Calculated properties

rhombohedral Mn2BiYO6 in R3 by r2SCAN+U -> largest atomic moment 3.90 μB, magnetisation 0.78 T, lead of parallel spins over the best other order 25 meV per magnetic atom